Calculated properties

Compound, Symmetry, System, Functional, Remark, Result
Rb₂KI₃, P3̄m1, -, HLE16, -, direction-averaged optical dielectric constant 2.215; orientationally averaged refractive index in the long-wavelength limit 1.488; double refraction (n_e − n_o) 0.002
ordered Rb₀.₅Na₀.₅Mg₀.₂₅Zn₀.₇₅P, Fmm2, -, DFT-r2SCAN, doubtful, direction-averaged optical dielectric constant 6.983; orientationally averaged refractive index in the long-wavelength limit 2.643
BaMgBiF, P4/nmm, +2% biaxial strain in the (001) plane, DFT-PBEsol, doubtful, direction-averaged optical dielectric constant 8.487; orientationally averaged refractive index in the long-wavelength limit 2.913
RbScTe₂, R3̄m, "uniaxial ε_[11̄00] = +1%, ε_⊥ = 0", DFT-PBEsol, doubtful, direction-averaged optical dielectric constant 8.306; orientationally averaged refractive index in the long-wavelength limit 2.882
Ag₆As₂O₆SeS, R3, -, r²SCAN+D3(BJ), doubtful, direction-averaged optical dielectric constant 6.588; orientationally averaged refractive index in the long-wavelength limit 2.567
Li₂SiSe₂S, Cc, -, DFT-PBEsol, -, direction-averaged optical dielectric constant 5.005; orientationally averaged refractive index in the long-wavelength limit 2.237
Ba₃SiS₄O, R3m, -, AK13, -, direction-averaged optical dielectric constant 3.726; orientationally averaged refractive index in the long-wavelength limit 1.930; double refraction (n_e − n_o) -0.159
MgGaAlSe₃Te, P1, -, DFT-PBEsol, -, direction-averaged optical dielectric constant 6.864; orientationally averaged refractive index in the long-wavelength limit 2.620
Bi₃SbS₄Te₂, Pm, -, r²SCAN+D3(BJ), doubtful, direction-averaged optical dielectric constant 16.23; orientationally averaged refractive index in the long-wavelength limit 4.029
CsMgAgSe₂, Cmme, -, DFT-PBEsol, -, direction-averaged optical dielectric constant 5.168; orientationally averaged refractive index in the long-wavelength limit 2.273
Li₂SrO₂, P3̄m1, -, DFT-r2SCAN, -, direction-averaged optical dielectric constant 3.176; orientationally averaged refractive index in the long-wavelength limit 1.782; double refraction (n_e − n_o) -0.032
ScWN3, P21/m, -, DFT-r2SCAN, -, direction-averaged optical dielectric constant 7.473; orientationally averaged refractive index in the long-wavelength limit 2.734